Q: What does OFR2 give for NbCoGa (P-62m)?
A: The mean density of states in a window of roughly ±0.2 eV centred on EF is 0.569 states/eV per atom.